First-principles data

Within OFR2, CoFe$_{2}$ (space group I4/mmm) (at 16 GPa) is found to have a total magnetic moment per atom of 2.32 μ_B/atom. Within r²SCAN, CoNb$_{2}$ (space group I4/mcm) (+1.5% biaxial strain in the (110) plane) is found to have a strain perpendicular to the (110) plane of -1.902 %. Al$_{4}$CuAg$_{2}$Ir (space group P3m1) was studied in vdW-DF-C09, where its E$_{f}$ equals -0.29 eV/atom. CuY$_{4}$La (space group P4/mmm) was studied in GGA-PBEsol, where its mean atomic volume equals 27.9 Å^3/atom. Within MACE-MPA-0 (machine-learned potential), Na3AuO (space group Pm-3m) (+3% biaxial strain in the (001) plane) is found to have a strain energy E$_{s}$ of 7.885 meV atom⁻¹ and a direction-averaged in-plane stress σ$_{ip}$ (positive for tension) of 1.971 GPa. ordered K$_{0.5}$Rb$_{0.5}$AgO$_{2}$ (space group Amm2) was studied in TASK, where its calculated band-gap energy equals 1.54 eV. GaAl3PAs3 (space group Pm) was studied in r²SCAN, where its transverse elastic wave velocity in the polycrystal equals 3.537 km s⁻¹ and its elastic Debye temperature θ$_{D}$ equals 415.8 K. CdSe (space group R3m) (-1% uniaxial strain along [1-100]) was studied in GGA-PBEsol, where its lowest zone-center optical phonon frequency (negative if imaginary) equals 23.79 cm⁻¹. Within vdW-DF2, Ti$_{3}$WZr$_{2}$ (space group R$\bar{3}$m) is found to have a calculated band-gap energy of 0.00 eV. Within SevenNet-l3i5+D3(BJ) (machine-learned potential), ZnHgS2 (space group P3m1) is found to have a modulus of rigidity (Hill average) of 17.41 GPa, a Young's modulus (Voigt–Reuss–Hill average) of 47.85 GPa, a C$_{11}$ of 84.17 GPa, a C$_{12}$ of 53.07 GPa, a C$_{13}$ of 46.51 GPa and a C$_{33}$ of 115.5 GPa. TaO (space group R$\bar{3}$m) (at 16 GPa) was studied in GGA-PBEsol, where its density of electronic states g(E) within roughly 0.2 eV on either side of the Fermi level equals 0.399 states/eV per atom and its average electron speed at the Fermi level equals 8.285 10⁵ m/s. SrS$_{2}$ (space group Immm) was studied in SevenNet-l3i5 (machine-learned potential), where its E$_{f}$ equals -1.39 eV/atom. Within SevenNet-l3i5 (machine-learned potential), Ta$_{2}$YSi$_{2}$C (space group P4/mmm) is found to have a C$_{44}$ of 17.84 GPa, a Hill-averaged Poisson ratio of 0.363, a longitudinal acoustic velocity (polycrystalline average) of 4.666 km s⁻¹, a transverse elastic wave velocity in the polycrystal of 2.161 km s⁻¹ and an elastic Debye temperature θ$_{D}$ of 282.0 K. Within GGA-PBEsol, AlNaCs$_{2}$BrF$_{5}$ (space group I4mm) (remark: doubtful: the cell and its end members may not have kept one structure) is found to have an E$_{mix}$ (ref. Cs$_{2}$NaAlF$_{6}$ and Cs$_{2}$NaAlBr$_{6}$, both Fm$\bar{3}$m) of 72.10 meV atom⁻¹. Within GGA-PBEsol, ordered Al$_{1.5}$In$_{0.5}$SSe$_{2}$ (space group P1) is found to have an E$_{f}$ of -0.79 eV/atom. Within GGA-PBEsol, CsAuMgTe2 (space group Cmme) is found to have a calculated band-gap energy of 1.95 eV. Lu$_{2}$NO (space group R$\bar{3}$m) was studied in BEEF-vdW, where its mean atomic volume equals 13.4 Å^3/atom. Within PET-OMAD-S (machine-learned potential), CuSiAsS (space group R3m) is found to have a lowest zone-center optical phonon frequency (negative if imaginary) of 66.01 cm⁻¹, an average lattice thermal conductivity at 300 K of 13.16 W/m·K, a κ$_{ph}$(300 K) perpendicular to the c axis of 14.46 W/m·K, a c-axis lattice thermal conductivity at 300 K of 10.56 W/m·K and an average lattice thermal conductivity of the isotopically pure crystal at 300 K of 13.32 W/m·K. Within r²SCAN, Ag$_{8}$AuCu$_{3}$ (space group C2/m) is found to have a density of electronic states g(E) within roughly 0.4 eV on either side of the Fermi level of 0.252 states/eV per atom and a largest normal-mode wavenumber at the simulation cell's Brillouin-zone center of 187.0 cm⁻¹. Within GGA-PBEsol, Lu$_{2}$LiO$_{3}$H (space group Immm) (on the lattice of LiLa2O3H) is found to have a lowest zone-center optical phonon frequency (negative if imaginary) of -248.4 cm⁻¹. Within HSE06+D3(BJ), Ga$_{2}$TeS$_{4}$ (space group C2/m) is found to have an electron effective mass m* of 0.37 m_0. ordered PbS$_{0.25}$Se$_{0.5}$Te$_{0.25}$ (space group P2/m) was studied in PET-OMat-S (machine-learned potential), where its mean atomic volume equals 30.6 Å^3/atom. RuCr$_{4}$ (space group I4/m) (+1% biaxial strain in the (001) plane) was studied in WC, where its density of electronic states g(E) within roughly 0.2 eV on either side of the Fermi level equals 1.179 states/eV per atom. Within r²SCAN, BaSrAu4Ag2Zn4 (space group C2/m) (at 1.5 GPa) is found to have a cell length a of 16.36 Å, a lattice parameter b of 4.491 Å, a unit cell dimension c of 7.763 Å, a crystallographic density D$_{x}$ of 9.848 g/cm³, an average nearest-neighbour interatomic distance of 2.757 Å and a minimum first-shell coordination distance d$_{min}$ of Au of 2.584 Å. NbNi3 (space group Pmmn) (+1.6% biaxial strain in the (010) plane, other dimensions held) was studied in GGA-PBEsol, where its density of electronic states g(E) within roughly 0.2 eV on either side of the Fermi level equals 0.667 states/eV per atom, its strain energy E$_{s}$ equals 10.00 meV atom⁻¹ and its direction-averaged in-plane stress σ$_{ip}$ (positive for tension) equals 8.067 GPa. Within HSE, CuLaTe (space group P4/nmm) is found to have a calculated band-gap energy of 0.00 eV. Within GGA-PBEsol, GaCo$_{2}$LiO$_{4}$ (space group I$\bar{4}$2m) (remark: not the ground state; without LO-TO splitting) is found to have a highest phonon wavenumber at q = 0 (without LO–TO splitting) of 605 cm⁻¹. Within r²SCAN, AuTiSc$_{2}$C (space group P4/mmm) (at 4 GPa) is found to have a mean atomic volume of 16.2 Å^3/atom. Within AM05, Al$_{7}$N$_{2}$P$_{4}$As (space group R3m) (on the lattice of Ga7N2P4As) is found to have a calculated band-gap energy of 0.00 eV. Within GGA-PBEsol, NaIrTe2 (space group P63/mmc) is found to have a mean atomic volume of 25.7 Å^3/atom. Within GGA-PBEsol, InAlN2 (space group P3m1) (+1% uniaxial strain along [0001]) is found to have a mean transverse strain ε$_{trans}$ of -0.249 %. Within GGA-PBEsol, Zn$_{2}$CuPd (space group P4/mmm) is found to have a density of electronic states g(E) within roughly 0.2 eV on either side of the Fermi level of 0.319 states/eV per atom, an average electron speed at the Fermi level of 8.649 10⁵ m/s, a modulus of rigidity (Hill average) of 31.94 GPa, a Young's modulus (Voigt–Reuss–Hill average) of 89.46 GPa, a C$_{11}$ of 152.9 GPa and a C$_{12}$ of 149.1 GPa.